Sr3PbS4 (Pm-3m, #221) by HSE06 hybrid DFT -> calculated VBM–CBM gap 1.95 eV
Mg2ZnCl6 (P-31m, #162) by r²SCAN+rVV10 -> total magnetic moment per atom 0.00 μB per atom
dyscrasite (Ag3Sb) (Pmm2, #25) by PBEsol with the coupling to phonons -> γ 4.29 mJ/(mol K²)
Sr2H3Br (P-3m1) by a symmetry test for piezoelectricity -> absolute c-axis piezoelectric strain coefficient d_33 0.0 pC/N, maximum thickness-mode coupling k_t² for longitudinal bulk acoustic waves 0.0 %, piezoelectric charge coefficient d_33 along the direction of its maximum 0.0 pC/N, e_33,max 0.00 C m⁻², maximum effective transverse piezoelectric coefficient e31,f 0.00 C m⁻², highest longitudinal piezoelectric g constant 0 mV m/N
epsilon-VO(PO4) (Cc, #9) by r2SCAN meta-GGA -> calculated smallest direct gap 2.06 eV
Ti3B4Sb (P-6m2) by r2SCAN meta-GGA -> formation enthalpy -0.88 eV atom⁻¹
HgPb2P2 (P-3m1) by r2SCAN meta-GGA -> atomic volume 31.6 Å³/atom
YHO (Pnma, #62) by r²SCAN+rVV10 -> density ρ 4.73 g cm⁻³, energy relative to competing phases -30 meV per atom, cohesive energy per atom 5.71 eV atom⁻¹
calcite-type InBO3 by r2SCAN meta-GGA -> formation enthalpy -2.29 eV atom⁻¹
Ba4N2HI (R-3m, #166) by r²SCAN+rVV10 -> atomic volume 27.3 Å³/atom
Li2Ir (P6/mmm, #191) by PBEsol with the coupling to phonons -> γ 1.90 mJ/(mol K²)
Ir4ZnB3 (Pmmm, #47) by DFT (PBEsol) -> atomic volume 11.7 Å³/atom
Zn2(NH2)Br3 (Pc, #7) by r²SCAN+rVV10 -> maximum thickness-mode coupling k_t² for longitudinal bulk acoustic waves 7.2 %, piezoelectric charge coefficient d_33 along the direction of its maximum 15.5 pC/N, e_33,max 0.32 C m⁻², maximum effective transverse piezoelectric coefficient e31,f 0.18 C m⁻², highest longitudinal piezoelectric g constant 279.6 mV m/N, max. harvester FoM e31,f²/ε 0.7 GPa
MgS2 (Pnma, #62) by r2SCAN meta-GGA -> total magnetic moment per atom 0.00 μB per atom
CaNiN (P4/mmm), compare: structure by RPBE against the same structure -> relative energy ΔE_RPBE with respect to the trial's reported lower-energy structure 29 meV per atom
two-layer pseudowollastonite (CaSiO3) by r2SCAN meta-GGA -> electronic contribution to the dielectric constant 2.72, frequency of the lowest-lying optical mode 77 1/cm, maximum zone-center phonon frequency with LO-TO splitting 1171 1/cm, 1/ε_∞ − 1/ε_0 0.259